First-principles data

r2SCAN meta-GGA run on defect chalcopyrite ZnIn₂Se₄ finished: magnetic moment per atom = 0.0 μB/atom
r2SCAN+rVV10 run on PtC6Bi2 (R-3m) finished: enthalpy of formation = 0.0 eV/atom